Calculated properties

RbNaAg2Se2Te4 in C2 / r2SCAN / mean nearest-neighbour (NN) distance of rubidium for a coordination number of 16 3.967 Å / mean nearest-neighbour (NN) distance of sodium for a coordination number of 16 3.963 Å